Crystal  Symmetry  System  Method  Remark  Result
indium aluminum antimonide (In3AlSb4)  #160  substitutional Se on the Sb site (Se_Sb) (site 2 of 8), 12.5% Se  DFT (r2SCAN)  -  cell length a 4.588 Å; length of lattice vector c 88.57 Å; average distance from the dopant site to its 4 nearest neighbors 2.758 Å; change in average atomic volume -0.340 %
potassium yttrium copper selenide (K2Y4Cu4Se9)  #12  neutral Se vacancy (V_Se) (site 2 of 5), 38-atom cell, from the pure elements  SG4  doubtful: it includes the strain energy of another functional's geometry  defect formation enthalpy ΔH_f 3.58 eV
Sc6Te3SeS2(010) surface  #12  5.8 Å film  PET-OMat-S (machine-learned potential)  -  surface formation energy 0.84 J/m^2
lithium silver titanium sulfide (Li2Ag2TiS4)  #121  substitutional vanadium on the Ti site, 1 in 4  DFT (PBEsol)  doubtful  calculated widest gap in the density of states around E_F 0.828 eV
Sb2SeTe2  -  neutral Sb vacancy (V_Sb) (next to 2 Se and 4 Te) in a sheet, 20-atom cell  hybrid DFT (HSE06)  -  calculated widest gap in the density of states around E_F 0.281 eV; calculated HOMO-LUMO gap 0.000 eV
C15 Co2Zr  -  neutral Co vacancy (V_Co), 24-atom cell, Co-rich  DFT (r2SCAN)  -  defect formation enthalpy ΔH_f 2.21 eV
TiSnPt2Se8  Cm  sheet, 2 layers  rVV10  -  cleaving energy 0.41 J/m^2
barium calcium bromide (BaCa2Br6)  #162  -  vdW-DF2  -  calculated bandgap energy 4.44 eV
Ir2PtNiAl4 intermetallic  #99  (110) surface, 4.2 Å film  DFT (r2SCAN)  -  mean NN distance 2.526 Å; separation of the film's two opposite outermost atomic planes 2.138 Å; minimum interatomic distance 2.448 Å
TiMo6  Fmmm  (100) surface, 7.8 Å film  N12  doubtful: it includes the strain energy of another functional's geometry  surface formation energy 3.32 J/m^2
neptunium silicide (NpSi2)  #15  neutral Si vacancy (V_Si), 24-atom cell, Si-rich  optPBE-vdW  doubtful: it includes the strain energy of another functional's geometry  defect formation enthalpy ΔH_f 0.76 eV
InSc4GeC2  #187  neutral antisite Sc on the Ge sublattice (Sc_Ge), 32-atom cell, from the pure elements  hybrid DFT (HSE06)  doubtful: it includes the strain energy of another functional's geometry  defect formation enthalpy ΔH_f 1.98 eV
NbAu2 intermetallic  #191  substitutional Co on the Au site (Co_Au), 1 in 18  hybrid DFT (HSE06)  -  electronic density of states near the Fermi level (within about 0.4 eV) 0.287 states/eV per atom
CoPt2Al4 intermetallic  #166  (10-11) surface, 10.7 Å film  DFT (PBEsol)  -  electronic density of states near the Fermi level (within about 0.2 eV) 0.228 states/eV per atom
WSeTe  C2/m  sheet, 2 layers  rVV10  -  electronic density of states near the Fermi level (within about 0.2 eV) 0.288 states/eV per atom
thallium cobalt bismuth chloride (TlCoBiCl6)  #149  (11-20) surface, 6.7 Å film  DFT (PBEsol)  -  E_vac − E_CBM 5.32 eV
SnCdCu2S2Se2  #5  substitutional As on the Se site (As_Se), 1 in 8  r²SCAN+SOC  doubtful: it includes the strain energy of another functional's geometry  substitution energy 1.09 eV
La3NbBi5 intermetallic  #193  -  PET-OMat-S (machine-learned potential)  -  E_form -0.68 eV/atom
SrMgIn2Al  I-4m2  neutral Sr-on-In antisite, 25-atom cell  DFT (r2SCAN)  -  average outward displacement of the defect's nearest neighbors 0.382 Å; largest displacement of a host atom 0.552 Å
post-perovskite IrCaO3  -  -  BLYP  doubtful  electronic density of states near the Fermi level (within about 0.2 eV) 0.586 states/eV per atom; largest local spin magnetic moment μ_spin 0.276 μ_B
Ta3TiCu3  P-6m2  -  PET-OMAD-S (machine-learned potential)  -  VRH shear modulus G 76.06 GPa; Hill Young's modulus E_H 198.4 GPa; largest normal-mode wavenumber at the simulation cell's Brillouin-zone center 298.7 cm⁻¹; excess enthalpy over a mechanical mixture of P6/mmm Ta4Cu3 and P6/mmm Ti4Cu3 3.128 meV per atom; ν_H 0.304; longitudinal wave speed c_L in a polycrystal 4.637 km/s
sodium mercury fluoride (Na2HgF4)  #12  (010) surface, 5.1 Å film  hybrid DFT (HSE06)  -  VBM depth below vacuum 6.75 eV
La5Ag4Sn intermetallic  #123  -  PET-OMat-S (machine-learned potential)  -  volume per atom 28.7 Å^3/atom
NbCu2 intermetallic  #139  (100) surface, 8.1 Å film  vdW-DF3-opt2  doubtful: it includes the strain energy of another functional's geometry  surface formation energy 2.32 J/m^2
Al2Si2P3Br3  #157  two-dimensional crystal, 1 layer  r²SCAN+D3(BJ)  doubtful  VBM depth below vacuum 6.37 eV
AlGaBAs3(010) surface  #44  11.3 Å film  DFT (LDA)  -  calculated bandgap energy 0.00 eV
CaMg2Cu4  I4/mmm  (100) surface, 13.1 Å film  r²SCAN+rVV10  -  E_vac − E_F 4.03 eV
tin silicide (Sn2Si3)  #119  neutral Si vacancy (V_Si) (site 3 of 3), 30-atom cell, Si-rich  r²SCAN+SOC  doubtful: it includes the strain energy of another functional's geometry  defect formation enthalpy ΔH_f 1.88 eV
titanium indium bismuth nitride (Ti4InBiN2)  #187  -  mBEEF  -  electronic density of states near the Fermi level (within about 0.4 eV) 0.615 states/eV per atom
Pt7Cu2 intermetallic  #162  substitutional Ni on the Cu site (Ni_Cu), 1 in 6  DFT (PBEsol)  doubtful  total magnetization of the cell 1.427 μ_B
MoRh2Co intermetallic  #139  -  PET-OMat-S (machine-learned potential)  -  VRH shear modulus G 123.4 GPa; Hill Young's modulus E_H 311.6 GPa; elastic constant C11 316.3 GPa; elastic constant C12 164.1 GPa; elastic constant C13 165.7 GPa; elastic constant C33 348.0 GPa
Sc2Au4ZnGa intermetallic  #166  (10-10) surface, 4.0 Å film  DFT (r2SCAN)  -  surface formation energy 1.16 J/m^2